DFT results

rev-vdW-DF2 predicts that a neutral missing hafnium atom (next to 6 Hf, 1 Sc and 5 Zr) in Sc3Hf4Zr4 (P-1) (44-atom simulation cell) has a N(E) within ~0.4 eV of E_F of 1.387 states/eV per atom.